Relaxed structures from a DFT study of P on C's site at the perfect screw dislocation in SiC (F-43m)

They can include metastable forms and reference structures, such as a clean host or a free molecule. Learned potentials proposed many of the starting structures, and made any amorphous part.

The defect in the dipole's cell (C287PSi288, net moment 0.9 μB), relaxed in r2SCAN:
576
Lattice="16.3671 -15.1168 1.5399 15.8743 15.1168 -1.5401 0 0 12.3218" pbc="T T T"
Si 23.151 7.877 -0.744
C 10.643 7.184 -0.567
C 21.358 7.283 -0.588
Si 10.644 5.3 -0.518
Si 12.426 7.827 -0.464
Si 19.551 10.428 -0.459
C 14.235 4.706 -0.382
C 19.58 4.761 -0.436
Si 16.01 5.357 -0.377
C 16.001 7.243 -0.41
Si 17.779 7.892 -0.439
C 12.423 9.712 -0.436
C 17.772 9.779 -0.398
Si 14.198 10.363 -0.367
Si 14.261 2.821 -0.273
C 14.178 12.249 -0.256
Si 15.941 12.909 -0.224
C 10.921 -0.392 0.049
Si 31.351 0.306 0.016
C 15.885 14.795 -0.028
Si 4.423 0.368 0.069
Si 22.919 0.543 0.101
C 19.761 -2.814 0.31
Si 10.875 -2.28 0.297
C 4.374 2.249 0.299
Si 27.715 2.815 0.334
Si 21.53 -2.166 0.375
C 25.934 2.168 0.437
C 9.127 -2.989 0.525
Si 6.147 2.866 0.505
Si 9.093 -4.815 0.604
C 6.143 4.753 0.583
C 23.401 -5.354 0.668
Si 24.06 5.362 0.705
C 24.064 7.242 0.744
C 7.283 -5.359 0.844
Si 7.938 5.335 0.816
C 7.944 7.224 0.771
Si 25.201 -4.785 0.927
C 22.251 4.819 0.939
Si 9.743 7.815 0.932
C 25.183 -2.863 1.01
Si 22.238 2.978 1.032
Si 20.46 7.915 0.991
C 20.46 9.802 1.037
Si 5.422 -2.135 1.145
C 8.27 -0.461 1.122
C 9.805 2.143 1.075
C 11.553 4.68 1.066
Si 13.332 5.325 1.133
Si 18.681 5.387 1.113
C 13.324 7.211 1.093
C 18.679 7.272 1.085
Si 15.102 7.86 1.13
Si 11.527 10.337 1.092
C 3.651 -2.798 1.202
Si 26.971 -2.26 1.211
C 20.486 2.259 1.223
Si 11.575 2.793 1.177
C 16.908 4.736 1.173
C 15.094 9.745 1.165
Si 16.867 10.397 1.168
C 15.162 2.193 1.305
Si 16.926 2.851 1.282
C 16.841 12.283 1.281
C 26.892 -0.376 1.482
C 18.723 -0.294 1.542
Si 1.756 0.339 1.549
Si 9.946 0.266 1.463
Si 15.218 0.307 1.509
Si 20.441 0.364 1.471
C 13.469 -0.352 1.556
C 5.319 -0.255 1.577
Si 28.691 0.284 1.555
Si 13.515 -2.236 1.748
C 15.414 -12.922 1.751
Si 17.18 -12.267 1.774
C 17.076 -2.835 1.768
Si 18.837 -2.179 1.784
C 28.612 2.168 1.816
Si 3.476 2.875 1.842
C 17.156 -10.379 1.881
Si 13.583 -9.783 1.921
Si 18.931 -9.735 1.942
Si 15.346 -7.255 1.921
C 15.334 -5.369 1.884
Si 17.107 -4.721 1.882
C 11.753 -2.887 1.853
C 11.802 -10.421 1.988
C 13.568 -7.899 1.958
C 18.925 -7.846 1.967
C 20.704 -5.318 2.014
Si 11.763 -4.77 1.96
C 22.503 -2.79 2.048
Si 8.18 -2.247 2.012
Si 9.984 -7.279 2.126
Si 20.708 -7.21 2.064
C 9.985 -5.403 2.124
Si 22.496 -4.7 2.145
Si 6.998 0.444 2.107
C 7.053 2.308 2.097
Si 24.985 2.826 2.118
C 24.979 4.709 2.171
Si 23.153 7.888 2.339
Si 6.376 -4.691 2.447
C 8.859 4.695 2.429
C 26.115 -5.425 2.475
C 6.386 -2.791 2.541
Si 23.083 0.474 2.542
C 23.171 2.335 2.514
Si 8.859 2.803 2.495
Si 21.352 5.417 2.516
C 10.642 7.197 2.515
C 21.358 7.292 2.501
Si 24.301 -2.259 2.58
C 19.578 4.768 2.648
Si 10.648 5.309 2.563
Si 12.425 7.832 2.616
Si 17.778 7.89 2.642
C 12.419 9.718 2.644
Si 19.549 10.423 2.622
C 27.883 -2.894 2.734
C 14.231 4.701 2.699
Si 16.007 5.354 2.704
C 16 7.24 2.67
C 17.771 9.776 2.682
Si 14.196 10.366 2.714
Si 2.731 -2.175 2.807
Si 29.65 -2.24 2.841
C 12.48 2.158 2.781
C 17.823 2.228 2.844
Si 14.253 2.814 2.809
Si 19.585 2.886 2.759
C 14.172 12.252 2.825
Si 15.938 12.91 2.858
C 29.61 -0.353 3.039
C 21.417 -0.254 3.025
Si 12.531 0.278 3.046
Si 17.852 0.341 3.047
C 10.729 -0.376 3.134
C 2.634 -0.292 3.057
C 16.113 -0.322 3.08
Si 26.076 0.275 3.136
Si 31.359 0.307 3.083
Si 4.367 0.36 3.141
C 15.877 14.796 3.057
C 18.078 -12.891 3.292
Si 14.512 -12.296 3.327
C 14.416 -2.866 3.304
Si 16.175 -2.207 3.273
C 14.481 -10.408 3.436
Si 16.257 -9.76 3.43
C 18.014 -5.338 3.448
Si 14.437 -4.75 3.416
C 19.765 -2.799 3.388
Si 10.833 -2.251 3.378
Si 21.535 -2.139 3.448
C 4.373 2.251 3.38
Si 27.703 2.801 3.421
C 19.828 -10.357 3.489
C 16.246 -7.872 3.462
Si 12.67 -7.28 3.516
Si 18.024 -7.227 3.491
C 12.665 -5.398 3.486
Si 19.794 -4.693 3.51
C 24.391 -0.459 3.451
C 25.928 2.15 3.527
Si 10.897 -9.796 3.575
Si 21.608 -9.728 3.628
C 10.889 -7.918 3.621
C 21.608 -7.845 3.636
C 9.045 -2.817 3.602
Si 6.136 2.922 3.595
C 23.407 -5.364 3.744
Si 9.064 -4.739 3.682
C 6.139 4.783 3.671
Si 23.401 -7.251 3.795
Si 24.054 5.352 3.783
C 24.061 7.237 3.822
C 7.279 -5.34 3.926
Si 7.942 5.343 3.897
C 7.945 7.23 3.852
Si 25.22 -4.824 3.986
C 22.256 4.772 4.016
Si 9.741 7.822 4.023
C 25.252 -2.992 4.058
Si 22.255 2.893 4.1
C 11.548 4.67 4.147
Si 20.455 7.915 4.074
C 20.452 9.797 4.121
Si 5.424 -2.156 4.223
C 9.785 2.115 4.177
Si 13.329 5.321 4.213
Si 18.678 5.388 4.195
C 13.323 7.208 4.172
C 18.676 7.271 4.167
Si 15.102 7.859 4.21
C 15.095 9.745 4.244
Si 11.525 10.334 4.179
Si 16.869 10.398 4.248
C 3.651 -2.808 4.281
Si 27.006 -2.284 4.288
C 20.487 2.254 4.298
Si 11.565 2.778 4.265
C 16.905 4.737 4.255
C 15.16 2.193 4.384
Si 16.923 2.853 4.362
C 16.845 12.285 4.36
C 27.048 -0.395 4.539
Si 20.517 0.372 4.527
C 13.466 -0.355 4.606
C 5.26 -0.29 4.634
C 18.763 -0.285 4.61
Si 1.756 0.339 4.641
Si 15.212 0.306 4.574
Si 28.747 0.278 4.627
Si 6.98 0.417 4.622
Si 9.899 0.24 4.721
C 15.416 -12.922 4.83
Si 13.51 -2.239 4.817
Si 17.181 -12.268 4.853
C 11.748 -2.894 4.911
C 17.082 -2.831 4.85
Si 18.845 -2.17 4.863
C 28.622 2.162 4.894
Si 3.475 2.875 4.926
C 17.156 -10.38 4.961
Si 13.58 -9.787 5.003
Si 18.931 -9.736 5.022
C 13.568 -7.9 5.041
C 18.924 -7.85 5.047
Si 15.347 -7.255 5.003
C 15.336 -5.368 4.966
Si 11.76 -4.776 5.029
Si 17.11 -4.719 4.964
C 11.799 -10.429 5.072
Si 20.706 -7.217 5.142
C 20.699 -5.329 5.092
C 22.487 -2.824 5.103
C 24.381 -0.468 5.14
Si 9.981 -7.283 5.188
C 9.981 -5.405 5.174
Si 22.487 -4.715 5.214
C 7.043 2.24 5.155
Si 24.959 2.807 5.187
Si 8.173 -2.299 5.269
C 24.967 4.698 5.251
Si 23.15 7.877 5.419
Si 6.365 -4.705 5.536
Si 24.296 -2.304 5.47
C 8.85 4.688 5.507
C 26.11 -5.416 5.571
C 6.366 -2.819 5.644
C 8.263 -0.47 5.609
C 23.157 2.255 5.594
Si 8.839 2.795 5.573
Si 10.645 5.3 5.642
Si 21.353 5.406 5.582
C 10.644 7.182 5.59
C 21.357 7.282 5.576
C 19.578 4.763 5.726
Si 12.426 7.827 5.696
Si 17.778 7.893 5.724
C 12.423 9.711 5.723
Si 19.55 10.429 5.704
C 27.882 -2.9 5.832
Si 19.588 2.88 5.832
C 14.235 4.707 5.78
Si 16.008 5.358 5.786
C 16.001 7.244 5.752
C 17.771 9.78 5.764
Si 14.198 10.362 5.794
Si 2.736 -2.17 5.887
Si 29.647 -2.243 5.929
C 12.498 2.162 5.863
C 17.823 2.226 5.923
Si 14.26 2.821 5.889
C 14.179 12.247 5.904
Si 15.941 12.908 5.937
Si 26.031 0.245 6.021
C 29.607 -0.357 6.138
C 2.665 -0.286 6.142
C 21.362 -0.295 6.103
Si 12.613 0.278 6.124
Si 17.858 0.34 6.112
Si 23.077 0.431 6.097
C 15.887 14.794 6.131
C 10.92 -0.393 6.211
C 16.106 -0.32 6.155
Si 31.354 0.305 6.175
Si 4.425 0.368 6.23
C 18.077 -12.891 6.374
Si 14.513 -12.296 6.407
C 14.407 -2.862 6.384
Si 16.171 -2.206 6.351
C 14.482 -10.409 6.516
Si 16.257 -9.761 6.51
C 16.246 -7.874 6.543
C 18.014 -5.342 6.529
Si 14.432 -4.748 6.496
C 19.765 -2.813 6.468
Si 10.875 -2.28 6.459
Si 21.535 -2.161 6.515
C 4.375 2.249 6.46
Si 27.688 2.782 6.489
C 19.828 -10.356 6.571
Si 12.664 -7.279 6.597
Si 18.024 -7.229 6.571
C 12.656 -5.393 6.567
Si 19.792 -4.701 6.588
C 25.903 2.118 6.58
Si 10.887 -9.8 6.654
Si 21.607 -9.721 6.719
C 10.879 -7.91 6.701
C 21.608 -7.839 6.721
C 9.126 -2.989 6.687
Si 6.147 2.866 6.665
C 6.143 4.753 6.744
C 23.403 -5.35 6.823
Si 9.093 -4.815 6.765
Si 23.403 -7.244 6.876
Si 24.06 5.353 6.862
C 7.943 7.223 6.93
C 24.063 7.237 6.905
C 7.283 -5.359 7.005
Si 7.938 5.335 6.976
Si 25.194 -4.759 7.058
C 25.182 -2.838 7.124
C 22.256 4.791 7.087
Si 9.741 7.816 7.084
C 9.804 2.143 7.236
Si 22.254 2.934 7.161
C 11.552 4.681 7.227
C 18.679 7.272 7.247
Si 20.46 7.913 7.152
C 20.459 9.801 7.198
Si 11.524 10.336 7.248
Si 5.421 -2.135 7.307
C 8.27 -0.461 7.283
Si 11.574 2.794 7.339
C 16.907 4.737 7.335
Si 13.331 5.326 7.294
Si 18.681 5.387 7.274
C 13.323 7.211 7.255
Si 15.101 7.86 7.292
C 15.092 9.745 7.327
Si 16.866 10.397 7.33
C 3.65 -2.798 7.364
Si 26.972 -2.259 7.36
C 20.492 2.25 7.375
Si 16.926 2.851 7.443
C 16.84 12.283 7.443
C 15.162 2.193 7.467
C 26.888 -0.378 7.59
Si 9.946 0.266 7.624
Si 20.474 0.358 7.602
C 13.469 -0.352 7.718
C 5.319 -0.256 7.739
C 18.743 -0.295 7.693
Si 1.757 0.338 7.71
Si 15.218 0.307 7.671
Si 28.683 0.279 7.69
C 15.413 -12.923 7.912
Si 17.179 -12.267 7.935
C 17.08 -2.835 7.928
Si 13.515 -2.236 7.909
Si 18.843 -2.178 7.941
C 17.155 -10.38 8.042
C 15.333 -5.371 8.044
Si 17.107 -4.722 8.042
C 11.753 -2.888 8.014
C 28.604 2.16 7.973
Si 3.475 2.873 8.003
C 11.791 -10.441 8.147
Si 13.575 -9.794 8.081
Si 18.93 -9.736 8.103
C 13.565 -7.906 8.119
C 18.924 -7.848 8.128
Si 15.344 -7.258 8.082
Si 11.762 -4.772 8.121
Si 20.707 -7.213 8.224
C 20.703 -5.322 8.174
C 22.507 -2.803 8.202
Si 8.179 -2.248 8.173
Si 9.983 -7.283 8.286
C 9.984 -5.405 8.285
Si 22.495 -4.708 8.3
Si 6.997 0.444 8.269
C 7.053 2.308 8.258
Si 24.981 2.813 8.262
C 24.978 4.7 8.33
Si 23.09 0.466 8.544
Si 23.154 7.884 8.498
C 26.112 -5.423 8.617
Si 6.375 -4.692 8.608
C 8.859 4.695 8.59
C 6.385 -2.792 8.702
Si 24.308 -2.297 8.684
C 23.176 2.315 8.662
Si 8.859 2.803 8.656
Si 10.646 5.311 8.723
Si 21.358 5.401 8.667
C 10.639 7.201 8.673
C 21.361 7.282 8.658
C 19.581 4.762 8.806
C 15.999 7.24 8.831
Si 12.423 7.833 8.777
Si 17.777 7.89 8.803
C 12.415 9.72 8.805
C 17.77 9.776 8.843
Si 19.548 10.422 8.783
C 27.88 -2.893 8.892
C 12.48 2.159 8.942
Si 19.591 2.878 8.912
C 14.231 4.702 8.86
Si 16.007 5.354 8.865
Si 14.193 10.367 8.875
Si 2.729 -2.175 8.969
Si 29.649 -2.24 8.998
C 17.827 2.226 9.002
Si 14.253 2.814 8.97
C 14.168 12.254 8.986
Si 15.935 12.91 9.02
C 29.609 -0.353 9.185
C 2.632 -0.293 9.219
C 16.12 -0.322 9.237
C 21.447 -0.259 9.17
Si 12.531 0.278 9.207
Si 17.862 0.339 9.199
Si 26.127 0.283 9.228
Si 31.359 0.306 9.238
C 15.872 14.797 9.217
C 10.729 -0.376 9.295
Si 4.366 0.359 9.303
Si 16.177 -2.208 9.432
C 24.427 -0.478 9.375
C 18.078 -12.892 9.453
Si 14.506 -12.301 9.485
C 14.417 -2.867 9.465
C 19.769 -2.803 9.547
Si 10.832 -2.252 9.538
C 4.372 2.25 9.541
C 14.477 -10.412 9.597
Si 16.254 -9.763 9.59
C 16.243 -7.875 9.623
C 12.664 -5.4 9.646
C 18.013 -5.34 9.609
Si 14.437 -4.751 9.576
Si 21.538 -2.146 9.593
Si 27.704 2.801 9.579
C 19.827 -10.359 9.65
Si 10.894 -9.803 9.733
Si 12.669 -7.283 9.676
Si 18.022 -7.23 9.651
Si 19.792 -4.699 9.669
C 25.928 2.143 9.68
Si 21.607 -9.732 9.789
C 10.888 -7.923 9.781
C 21.605 -7.85 9.797
Si 9.064 -4.741 9.842
C 9.044 -2.818 9.762
Si 6.136 2.921 9.756
C 6.138 4.782 9.832
C 23.402 -5.374 9.906
Si 24.056 5.348 9.94
Si 23.399 -7.259 9.955
C 7.944 7.227 10.015
C 24.061 7.234 9.981
C 7.279 -5.343 10.086
Si 25.223 -4.851 10.134
Si 7.941 5.34 10.059
C 25.252 -3.018 10.199
C 22.26 4.765 10.173
Si 9.74 7.818 10.186
Si 20.456 7.911 10.231
C 9.785 2.116 10.338
Si 22.259 2.886 10.254
C 11.546 4.672 10.307
C 13.322 7.209 10.333
C 18.677 7.269 10.327
C 20.453 9.794 10.279
Si 11.522 10.333 10.343
C 3.65 -2.809 10.442
Si 27.01 -2.291 10.448
Si 5.423 -2.157 10.384
Si 11.565 2.779 10.426
C 16.907 4.735 10.414
Si 13.328 5.321 10.374
Si 18.68 5.384 10.353
Si 15.101 7.86 10.37
C 15.093 9.746 10.405
Si 16.868 10.399 10.408
C 15.162 2.192 10.544
C 20.491 2.249 10.456
Si 16.926 2.85 10.521
C 16.843 12.286 10.521
C 27.059 -0.388 10.683
Si 15.215 0.306 10.732
Si 20.522 0.37 10.671
C 13.468 -0.355 10.765
C 5.26 -0.29 10.795
C 18.768 -0.289 10.763
Si 1.753 0.338 10.802
Si 28.765 0.279 10.776
Si 6.979 0.416 10.784
Si 9.899 0.24 10.882
C 15.413 -12.923 10.988
Si 17.179 -12.269 11.012
C 17.083 -2.832 11.01
Si 13.511 -2.24 10.977
Si 18.847 -2.172 11.022
C 17.154 -10.382 11.121
C 15.335 -5.369 11.127
Si 17.109 -4.72 11.124
C 11.748 -2.894 11.071
C 28.625 2.166 11.054
Si 3.474 2.874 11.087
C 11.798 -10.429 11.232
Si 13.579 -9.788 11.163
Si 18.929 -9.74 11.182
C 13.567 -7.901 11.201
C 18.919 -7.855 11.208
Si 15.346 -7.256 11.164
Si 11.76 -4.776 11.189
P 24.356 -0.427 11.212
Si 9.981 -7.284 11.348
Si 20.699 -7.228 11.303
C 9.981 -5.406 11.334
C 20.685 -5.344 11.254
C 22.461 -2.861 11.278
C 7.043 2.239 11.317
Si 22.467 -4.748 11.376
Si 8.173 -2.3 11.43
Si 24.963 2.814 11.359
C 24.969 4.702 11.413
C 26.107 -5.418 11.738
Si 6.365 -4.706 11.696
Si 24.285 -2.523 11.679
Si 8.839 2.795 11.734
C 8.85 4.688 11.669
Si 21.354 5.408 11.74
C 6.367 -2.82 11.804
C 8.263 -0.47 11.77
C 23.14 2.304 11.795
C 27.875 -2.897 11.997
Si 2.735 -2.17 12.047
C 12.498 2.162 12.023
Si 19.589 2.878 11.992
Si 29.644 -2.241 12.093
C 17.825 2.225 12.082
C 29.599 -0.354 12.304
C 2.663 -0.286 12.303
C 16.106 -0.321 12.314
C 21.303 -0.295 12.293
Si 12.615 0.278 12.284
Si 17.859 0.339 12.27
Si 26.19 0.345 12.254
C 18.075 -12.891 12.535
C 14.407 -2.861 12.544
Si 16.171 -2.206 12.511
Si 14.517 -12.294 12.566
C 14.483 -10.407 12.677
C 19.828 -10.357 12.732
Si 16.258 -9.76 12.671
C 16.245 -7.874 12.704
Si 18.023 -7.23 12.732
C 12.656 -5.392 12.727
C 18.011 -5.343 12.691
Si 14.432 -4.748 12.657
Si 10.89 -9.795 12.814
Si 12.666 -7.277 12.758
Si 19.788 -4.703 12.752
Si 21.607 -9.724 12.88
C 10.88 -7.907 12.862
C 21.607 -7.841 12.882
Si 23.402 -7.249 13.04
